Simulation summary

We ran harmonic transition-state theory on rev-vdW-DF2 on the reaction N2H4* → 2 NH2* on Ru(0001) precovered with 1.3 hfac per nm² (1.59 nm² cell, hfac: hexafluoroacetylacetonate) (remark: this method missed its lab check on clean surfaces' barriers) and found that its log10 of the forward rate constant in s⁻¹ (200 °C) is 7.8, its log10 of the forward rate constant in s⁻¹ (300 °C) is 8.8, its log10 of the forward rate constant in s⁻¹ (400 °C) is 9.5 and its log10 of the backward rate constant in s⁻¹ (300 °C, per site at unit coverages) is -1.2.
We ran harmonic transition-state theory on r2SCAN+rVV10//rev-vdW-DF2 on the reaction Ir(hfac)(CO)2* → Ir(CF3C(O)CC(CF3)O)(CO)2* + H* on Ir(111) precovered with 23.0 B per nm² (1.61 nm² cell, hfac: hexafluoroacetylacetonate) (remark: the same calculation in rev-vdW-DF2 missed its lab check on clean surfaces' barriers; the surface itself rearranges; the layer rearranges into a higher form than its reference, and a lower one may exist; the layer has a lower arrangement that the search missed; the search may have missed a lower arrangement of the layer; may be too fast, as any rise to the separated fragments isn't counted) and found that its log10 of the forward rate constant in s⁻¹ (200 °C) is -7.8, its log10 of the forward rate constant in s⁻¹ (300 °C) is -3.9 and its log10 of the forward rate constant in s⁻¹ (400 °C) is -1.3.
We ran harmonic transition-state theory on optB88-vdW//rev-vdW-DF2 on the reaction Rh(cod)(Cp)* + O* → Rh(cyclo[CH2CH2CHCHCH2CHCHCH])(Cp)* + OH* on Rh(211) precovered with 7.9 O per nm² (1.78 nm² cell, cod: 1,5-cyclooctadiene) (remark: the same calculation in rev-vdW-DF2 missed its lab check on clean surfaces' barriers; the surface itself rearranges; the layer rearranges into a higher form than its reference, and a lower one may exist; an adsorbate's ring lies on the surface, and has nearly left its metal; the barrier may be too high, as the path starts above the reactants' lowest state; may be too fast, as any rise to the separated fragments isn't counted) and found that its log10 of the forward rate constant in s⁻¹ (200 °C, per site at unit coverages) is 5.5, its log10 of the forward rate constant in s⁻¹ (300 °C, per site at unit coverages) is 7.2 and its log10 of the forward rate constant in s⁻¹ (400 °C, per site at unit coverages) is 8.4.